DFT results

BN (F-43m), interstitial Ni; HSE; Ni–B nearest-neighbour bond length for charge +2: 1.79 angstrom; Ni–N nearest-neighbour bond length for charge +1: 1.61 angstrom; Ni–N nearest-neighbour bond length for charge 0: 1.70 angstrom; Ni–N nearest-neighbour bond length for charge -2: 1.69 angstrom